Simulation summary

## Zr2GaC (P63/mmc)
r2SCAN results
ρ: 6.45 g/cm3
E_hull (compound itself excluded from the hull): 38 meV atom⁻¹
E_coh: 6.29 eV per atom
total density of states (TDOS) at E_F: 0.30 per eV per atom

## In2HfO5 (Pnma)
r2SCAN results
mean atomic volume: 12.8 A^3/atom

## triclinic SrMgFe(PO4)2 (P-1, #2), temperature: 300
Boltzmann equation in the hybrid HSE06 results
remark: without scattering by spins
mean phonon thermal conductivity at room temperature from Boltzmann transport with the HSE06 hybrid functional: 1.11 W m-1 K-1
smallest eigenvalue of κ_lat (HSE06, phonon BTE, T = 300 K): 0.88 W m-1 K-1
κ_L anisotropy (max/min) at room temperature from the HSE06 phonon BTE: 1.43

## olivine-type Mg2SiS4
Boltzmann equation in r²SCAN+rVV10 results
fraction of the phonon thermal conductivity carried by interband tunneling at room temperature (r2SCAN BTE): 8.31 %
κ_ph anisotropy ratio (max/min, 300 K, r2SCAN-BTE): 1.96
lattice thermal conductivity along the least conductive direction at room temperature (BTE, r2SCAN): 3.71 W m-1 K-1
average frequency-normalised phonon linewidth at room temperature (Boltzmann transport, r2SCAN): 1.39 %
mean phonon thermal conductivity κ_ph at room temperature calculated using r2SCAN with van der Waals corrections: 5.29 W m-1 K-1

## monoclinic K2N2Cl (C2/m, #12)
vdW-DF3-opt2 results
remark: the magnetic order is undecided
maximum local magnetic moment: 0.07 Bohr magnetons
magnetization: 0.05 T
magnitude of the spin polarisation P at the Fermi energy: 11 %
energy of the lowest non-ferromagnetic order relative to the ferromagnetic state: 1 meV per magnetic atom

## tetragonal Fe5AlSi4 (P4/mmm, #123)
r2SCAN results
mean atomic volume: 10.4 A^3/atom

## orthorhombic LiAlS2 (Pna21, #33)
r2SCAN results
magnetic moment per atom: 0.00 μB/atom

## Ni4Sb3Te5 (R3)
r2SCAN results
intraband plasma energy at the r2SCAN level: 3.50 eV
line resistivity at 8 nm linewidth and 300 K (square cross-section, r2SCAN): 49.6 μΩ cm
phonon contribution to the resistivity at 77 K (Ziman formula, r2SCAN meta-GGA): 5.97 μΩ cm
Drude mean free time of electrons at room temperature from the r2SCAN functional: 12.1 fs
r2SCAN phonon-limited TCR at room temperature: 0.352 % per K
ratio of the largest to the smallest principal resistivity calculated with r2SCAN: 1.12

## tetragonal CdZnGe2As4 (I-4, #82)
r2SCAN results
ρ: 5.41 g/cm3
E_hull (compound itself excluded from the hull): 10 meV atom⁻¹
E_coh: 2.90 eV per atom

## monoclinic SbAs3Te6 (P21/m, #11)
strained cells' levels (r²SCAN, without spin-orbit coupling) results
electron deformation potential: 2.3 eV

## orthorhombic BaTm2O4 (Cmcm, #63)
r2SCAN results
ε_∞ (r2SCAN): 3.97

## rhombohedral Sr2CuO2Br (R-3m, #166)
HSE06 results
E_form: -2.17 eV per atom